Q: What does DFT (r2SCAN) give for LaCuSnS3 in Cmcm?
A: The net moment is 0.00 μB/atom.

Task: estimate the r²SCAN0 result for rubidium silicofluoride in No. 225.
Answer: net moment 0.00 μB/atom

Task: estimate the DFT-PBE result for La4PtO5 in No. 164.
Answer: net moment 0.00 μB/atom

Q: What does DFT (r2SCAN) give for Zr6Ir16Si7 in Fm-3m?
A: The net moment is 0.00 μB/atom.